Cd<sub>2</sub>NpO<sub>8</sub>Pa (space group Cmmm, #65) | r²SCAN shifted to the HSE06 gap | refractive index at 589 nm (along a) 2.28 | refractive index at 589 nm (along b) 2.09 | refractive index at 589 nm (along c) 2.37
C6H4Au2Cl6N2S2 (space group C2/c) | r²SCAN+rVV10 shifted to the HSE06 gap | refractive index at 589 nm (at 20° from c) 1.65 | refractive index at 589 nm (along b) 2.22 | refractive index at 589 nm (at 25° from a) 2.32
Na3Bi2ScSe6 (space group C2/m) | r²SCAN+rVV10 shifted to the HSE06 gap | refractive index at 589 nm (perpendicular to the ab plane) 3.00 | refractive index at 589 nm (along a) 3.60 | refractive index at 589 nm (along b) 3.61
Al<sub>4</sub>Gd<sub>4</sub>O<sub>11</sub> (space group Pm, #6) | r²SCAN shifted to the HSE06 gap | refractive index at 589 nm (along b) 2.17 | refractive index at 589 nm (at 37° from a) 2.29 | refractive index at 589 nm (at 38° from c) 2.35
MnO<sub>8</sub>Se<sub>2</sub>Sr (space group R-3, #148) | r²SCAN+U shifted to the HSE06 gap | refractive index at 589 nm (across c) 1.83 | refractive index at 589 nm (along c) 1.79
Cs2AuICl6 (space group I4/mmm) | r²SCAN+rVV10 shifted to the HSE06 gap | refractive index at 589 nm (across c) 1.69 | refractive index at 589 nm (along c) 2.06
AlAs<sub>3</sub>Cl<sub>4</sub>S<sub>5</sub> (space group P2<sub>1</sub>/m, #11) | r²SCAN+rVV10 shifted to the HSE06 gap | refractive index at 589 nm (at 35° from a) 2.17 | refractive index at 589 nm (along b) 2.22 | refractive index at 589 nm (at 21° from c) 2.34
LiRbSe<sub>3</sub>Zr (space group P2<sub>1</sub>/m, #11) | r²SCAN+rVV10 shifted to the HSE06 gap | refractive index at 589 nm (at 21° from a) 2.59 | refractive index at 589 nm (at 41° from c) 2.88 | refractive index at 589 nm (along b) 3.55